Computed values

r2SCAN run on tetragonal Hf₄CN₂ [No. 139] finished: density of states within about 0.2 eV of the Fermi energy = 0.428 states/eV per atom
PBEsol run on monoclinic In₂AlGaS₂Te₂ [No. 5] finished: computed E_gap = 0.00 eV
rev-vdW-DF2 run on alpha-molybdenum trioxide, 2D form, 2 layers finished: electron affinity (EA) = 6.99 eV; vs expt.: MoO3 (Pnma): electron affinity = 6.4 eV
PW91 run on Cu3Au-type Au₃Li (1 1 1) surface, 11.5 Å film (remark: doubtful) finished: density of states within about 0.2 eV of the Fermi energy = 0.403 states/eV per atom
PBEsol run on tetragonal ThCoSi₃ (1 0 0) surface [No. 107], 6.2 Å film finished: density of states within about 0.2 eV of the Fermi energy = 0.590 states/eV per atom
revPBE run on trigonal Cd₃ZnS₄ [No. 156], neutral missing Cd atom (VCd) (site 2 of 3), 32-atom cell, from the pure elements (remark: doubtful: it includes the strain energy of another functional's geometry) finished: formation energy = 3.37 eV
r2SCAN run on cubic Ca₂Si (dicalcium silicide) [No. 225], (1 1 1)-oriented surface, 12.4 Å film finished: surface energy per unit area = 0.55 J/m^2
optB86b-vdW run on InGaSe2 [P3m1], sheet, 4 layers finished: computed E_gap = 0.55 eV